DFT results

Q: What does rigid-ion Morse (force field) give for Mg2ZrGeO6 [#146]?
A: The K_0 is 163 GPa.

Task: estimate the PET-MAD-S 1.6 (machine-learned potential) result for Nb3WO8 [#10].
Answer: lowest zone-center optical phonon frequency (negative if imaginary) 79.36 cm^-1